cubic Laves phase Be2Ta, non-spin-polarized by DFT-r2SCAN -> calculated band-gap energy 0.00 eV
Cu3Zr4 [I4/mmm, tetragonal] by DFT-r2SCAN -> weighted surface energy of the Wulff shape 1.738 J/m^2, equilibrium crystal shape (ECS) flatness 1.02, Wulff shape sphericity Ψ 0.94, ΔEf (5 nm particle) 0.142 eV per atom
MoGdSr2O6 [P2_1/c, monoclinic], (010) slab by r²SCAN+U (remark: with the NH3 split) -> Ead of NH3 on a metal(loid) cation -1.31 eV
Ag8Rh [I4/mmm, tetragonal] by DFT-r2SCAN -> shear modulus of elasticity 32 GPa, elastic modulus 89 GPa
Co2Ni5 [C2/c], (201) surface by r²SCAN+rVV10 -> electron work function 5.09 eV
Bi2SeS2 [R-3m, rhombohedral], (0001) slab by HSE06, as a correction to r²SCAN+rVV10 -> E_vac − E_VBM (HSE06) 6.57 eV, electron affinity χ calculated with HSE06 5.22 eV
Bi14O24S [Cm, monoclinic] by the study of doping limits (r²SCAN, against HSE06's band edges) -> E_CBM − E_pin for n-type doping 1.15 eV, lowest Fermi level attainable by p-type doping, referenced to the VBM 1.39 eV
Ta3HfC4 [Pm-3m, cubic] by DFT-r2SCAN -> density 14.02 g/cc, signed distance to the hull of all other phases (positive above) 11 meV/atom, cohesive energy per atom 8.39 eV per atom, electronic DOS g(EF) 0.27 per eV per atom